Simulation summary

Formula	Space group	Functional	Band centre from the valence band top (filled shells, Te 5s) [eV]	Electrons per atom (filled shells, Te 5p)	Band centre from the valence band top (filled shells, Te 5p) [eV]
AuKTe4Y2	Cmcm	r2SCAN+rVV10	-11.06	4.7	-2.49